DFT results

With DFT-PBEsol, we obtain for CuMn₂Ni₂Pd in I4mm, tetragonal a magnetic moment of 1.45 μB/atom. With HLE17, we obtain for Mo₂S₄Te₂V in P3m1, trigonal a magnetic moment of 0.13 μB/atom. Calculations on CsCrSe2 in R-3m with WC yield a magnetic moment of 0.75 μB/atom. With DFT-HSE06, we obtain for HfPdFeGa in I-4m2 (+1.2% shear strain between [001] and [110]) a magnetic moment of 0.00 μB/atom. Calculations on MnNiPdPt in P2/m, monoclinic with DFT-r2SCAN yield a magnetic moment of 1.34 μB/atom. With DFT (LDA), we obtain for Ni₇V in Fm3̄m, cubic ((001) plane strained biaxially by +1%) a magnetic moment of 0.10 μB/atom. With HSE03, we obtain for Ca2GdIr in Cmcm a magnetic moment of 1.82 μB/atom. Calculations on Hf3VTe8 in R-3m with r2SCAN+D3(BJ) (remark: doubtful) yield a magnetic moment of 0.14 μB/atom.